A surface Al atom (bonded to 3 O, and to S of the adsorbate; 0.6 Å above the adsorbate-free surface's top heavy atom) beside reacted H2S (split into SH (on Al) and H (on O)) on pristine α-Al2O3(0001) (adsorbed at an areal density of 0.73/nm²) was studied in PBEsol ΔSCF on r2SCAN+rVV10 geometries (remark: its lab check passed, but had no case like this; other products may be lower), where its aluminum 2p3/2 core-electron binding energy shift (ΔCEBE) from the same level in the substrate equals -0.19 eV.
Within PBEsol ΔSCF on r2SCAN+rVV10 geometries, a surface Al atom (bonded to 3 N, and to O of the adsorbate; 0.1 Å above the adsorbate-free surface's top heavy atom; one of 2 alike) beside reacted acetylacetone (enol) (split into C5H7O2 (on Al and N) and H (on N)) on clean (10-10) surface of AlN (adsorbed at an areal density of 1.08/nm²) (remark: its lab check passed, but had no case like this; other products may be lower) is found to have an aluminum 2p3/2 core-electron binding energy shift (ΔCEBE) from the same level in the substrate of 0.46 eV.